Computed values

DFT (LDA) gives wurtzite-structure ZnS with 4.17% of its cation sites occupied by Mg (fully relaxed, single Zn$_{46}$Mg$_{2}$S$_{48}$ SQS) (remark: not checked against measurements) a square of the thickness-mode electromechanical coupling factor k$_{t}$ of 0.4 %.

DFT-PBEsol gives wurtzite-structure ZnS with 50% of its cation sites occupied by Mg (fully relaxed, single Zn$_{24}$Mg$_{24}$S$_{48}$ SQS) (remark: not checked against measurements) a square of the thickness-mode electromechanical coupling factor k$_{t}$ of 2.4 %.

DFT-r2SCAN gives Be-Ge co-doped wurtzite GaN with 12.5% Be and 12.5% Ge on the cation sites (fully relaxed, single Ga$_{36}$Be$_{6}$Ge$_{6}$N$_{48}$ SQS) (remark: not checked against measurements) a square of the thickness-mode electromechanical coupling factor k$_{t}$ of 0.8 %.

DFT (LDA) predicts that Sc-doped wurtzite ZnO with Sc on 8.33% of cation sites and charge-compensating vacancies on 4.17% of cation sites (fully relaxed, single Zn$_{42}$Sc$_{4}$O$_{48}$ SQS) (remark: not checked against measurements; functionals disagree widely) has a square of the thickness-mode electromechanical coupling factor k$_{t}$ of 15.3 %.